Computed values

According to r²SCAN+D3(BJ), MgAlGaSnAs4 in I-4 has a volume of 24.7 Å³ per atom. At the WC level, MgAuP in P4/nmm (remark: doubtful: it includes the strain energy of another functional's geometry) shows a ΔEf of -0.27 eV/atom. According to PET-OMat-S (machine-learned potential), SrAg2GeSi in I4mm has a Voigt–Reuss–Hill shear modulus of 35.23 GPa, a VRH Young's modulus of 89.05 GPa, a c11 of 110.2 GPa, a c12 of 25.80 GPa, a c13 of 47.17 GPa and a c33 of 107.2 GPa. At the PET-MAD-S 1.6 (machine-learned potential) level, Mg2Cd3SSe4 in R3m (remark: without LO-TO splitting) shows a maximum zone-center phonon frequency (no LO-TO splitting) of 337 1/cm. At the WC level, L12 CrNi3 (+2% strain along [001], no Poisson relaxation) shows a mean density of states in a window of roughly ±0.2 eV centred on EF of 1.217 states/eV per atom, an avg. Fermi velocity vF of 2.011 10⁵ m/s, a spin polarisation near the Fermi level of 77.21 % and a maximum site-projected spin moment of 2.342 Bohr magnetons. According to SCAN, Fe4AlGa3Ge4 in I4mm (remark: doubtful: it includes the strain energy of another functional's geometry) has a ΔEf of -0.10 eV/atom. According to TPSSh, CuAu-ordered CuInS2 in P-4m2 has a calculated band gap Eg of 0.79 eV. As measured, CuInS2 (tetragonal, I-42d) has a band gap of 1.5 eV (direct). According to r²SCAN, Nb3VAu3 in P-6m2 (remark: not the ground state; doubtful: two programs disagree under PBEsol) has a ΔE_mix vs. P6/mmm Nb4Au3 and P6/mmm V4Au3 of 3.175 meV atom⁻¹. At the DD-r²SCANH level, KB2TaO6 in R-3 shows a calculated minimum direct band gap of 6.888 eV. At the HSE06 level, HfTiB4 in P6/mmm shows a mean density of states in a window of roughly ±0.2 eV centred on EF of 0.095 states/eV per atom. According to GGA-PBEsol, BaSrZnTeO6 in Cm has a mean electronic dielectric constant ε∞ of 4.716 and a directionally averaged long-wavelength refractive index of 2.172. According to MACE-MPA-0 (machine-learned potential), Sn2Pb3Se2Te3 in R3m (-2.4% [1-100] uniaxial strain) (remark: without LO-TO splitting) has a maximum zone-center phonon frequency (no LO-TO splitting) of 153 1/cm. According to r²SCAN, Cs2SnBrCl3I2 in Fmm2 (+1% biaxial strain in the (100) plane) has a calculated minimum direct band gap of 1.476 eV. According to HSE06, Nb10ReNi in I4/mmm has a volume of 16.9 Å³ per atom. At the r²SCAN level, Zr2TiAg in P4_2/mmc shows a basal-plane resistivity due to electron-phonon scattering at 300 K of 80.36 μΩ cm, a phonon contribution to the c-axis resistivity at 300 K of 72.95 μΩ cm, an e-ph coupling constant of 0.941 and an electron mean free path λ (300 K) of 2.016 nm. According to GGA-PBEsol, Hf2MoN3 in Immm has a lowest Γ-point phonon frequency excluding acoustic modes (imaginary reported as negative) of -64.31 1/cm. According to r²SCAN, MgZnSe2 in P3m1 has a calculated band gap Eg of 2.24 eV. According to r²SCAN+rVV10, LiNiAl2 in Fm-3m has a mean density of states in a window of roughly ±0.2 eV centred on EF of 0.240 states/eV per atom and an avg. Fermi velocity vF of 9.584 10⁵ m/s. At the SCAN+rVV10 level, MnRh in Pm-3m shows a net magnetic moment μ of 2.06 μB per atom. According to HSEsol+SOC, Pb4SnSe2Te3 in R3m ((0001)-plane biaxial strain: -3%) has a strain energy per atom of 11.64 meV atom⁻¹ and a ⟨σ∥⟩ (tension positive) of -2.462 GPa. At the HSE06 level, Rb5NaO2Te in P4/mmm (remark: without LO-TO splitting) shows a maximum zone-center phonon frequency (no LO-TO splitting) of 426 1/cm. At the LDA level, MnSn4 in Im-3m shows a mean density of states in a window of roughly ±0.2 eV centred on EF of 0.518 states/eV per atom, a spin polarisation near the Fermi level of 10.56 % and a maximum site-projected spin moment of 3.341 Bohr magnetons. According to GGA-PBEsol, MgAg2SiSe4 in I-4 has a Voigt–Reuss–Hill shear modulus of 14.93 GPa, a VRH Young's modulus of 41.14 GPa, a c11 of 69.95 GPa, a c12 of 49.82 GPa and a c13 of 49.70 GPa. At the GGA-PBEsol level, BaSrPtO3 in C2/m shows a bulk modulus K of 107 GPa. At the WC level, Sc2SeP in P6_3/mmc shows a ΔEf of -1.74 eV/atom. At the rev-vdW-DF2 level, TaZnGa2 in P4/mmm shows a mean density of states in a window of roughly ±0.2 eV centred on EF of 0.500 states/eV per atom and an avg. Fermi velocity vF of 6.243 10⁵ m/s. At the HSE06 level, RaBaSe2 in R-3m (constrained to the RaSrSe2 lattice) shows a lowest Γ-point phonon frequency excluding acoustic modes (imaginary reported as negative) of 72.19 1/cm. At the rev-vdW-DF2 level, PbCd4SeTe4 in R3m shows a volume of 36.9 Å³ per atom. At the r²SCAN level, In2S3 in C2/m ((001)-plane biaxial strain: +2%) shows a lowest Γ-point phonon frequency excluding acoustic modes (imaginary reported as negative) of 24.73 1/cm, a mean electronic dielectric constant ε∞ of 7.028 and a directionally averaged long-wavelength refractive index of 2.651. When In2S3 (γ, P-3m1) is measured, the refractive index is 3.06 (300 K, As-doped). When unstrained In2S3 (I41/amd) is measured, the electronic permittivity is 6.5. At the GGA-PBEsol level, CuAu-ordered GaAlN2 (at a pressure of 4 GPa) shows a lattice constant a of 3.122 Å, a lattice constant c of 4.393 Å, a ρ of 4.838 g cm⁻³, a mean nearest-neighbor separation of 1.896 Å, a shortest center-to-vertex distance in the Ga coordination polyhedron of 1.935 Å and a first-shell Ga bond distance (max.) of 1.935 Å. At the WC level, MgScNO in P4/mmm (+1.2% [001] uniaxial strain) shows a volume of 10.7 Å³ per atom. At the PET-MAD-S 1.6 (machine-learned potential) level, ScPdCuSn in F-43m shows a Voigt–Reuss–Hill shear modulus of 40.48 GPa, a VRH Young's modulus of 108.1 GPa, a c11 of 134.6 GPa, a c12 of 96.60 GPa, a c44 of 66.78 GPa and a ν_VRH of 0.335.